Simulation summary

formula  symmetry  case  functional  result  experimental value
orthorhombic CuCoTiO₄  Imma, orthorhombic  neutral titanium vacancy, 28-atom cell, μ_i = μ_i(pure element)  PBEsol  E_form 8.10 eV  -
low cristobalite (silicon(IV) oxide)  -  (100)-oriented surface, 7.6 Å thick  HSE06  E_vac − E_CBM 2.02 eV  SiO2 (amorphous): electron affinity = 0.9 eV (298 K)
Be5Zr  P6/mmm  -  LDA  volume per atom 9.9 Å³/atom  -
LuTaO4  P2/c  -  PBE0@PBE  calculated energy gap 7.01 eV  -